Simulation summary

crystal  space group  case  functional  result
Au2 Ba1 Mg1 Zn2  P-3m1, No. 164  at the lattice parameters of BaMgAu2Al2  LDA  density of states within about 0.2 eV of the Fermi level 0.534 states/eV per atom
CsBaBr3  R-3c  -  B3LYP  highest zone-centre vibration of the computed cell 133.8 cm⁻¹
RbCsMgBr2Cl2  I4mm  -  vdW-DF2  calculated band gap 3.81 eV
N5 Nb1 Ta3 V1  P3m1, No. 156  -  MACE-MPA-0 (machine-learned potential)  energy of formation -1.04 eV/atom
Bi1 Rh1 Se1  P213, No. 198  P = 10 GPa  PBEsol  volume 19.2 Å³/atom
ordered HfSn0.5Ge0.5O4  I-4m2, No. 119  -  MACE-MPA-0+D3(BJ) (machine-learned potential)  volume 12.5 Å³/atom
ordered Sr0.5Ca0.5AgCuSi2  C222, No. 21  -  r2SCAN  volume 18.2 Å³/atom
ordered Hf0.25Zr0.75O2  P2/m, No. 10  -  GAM  transverse speed of sound in a polycrystal 3.953 km/s; elastic Debye temperature 557.3 K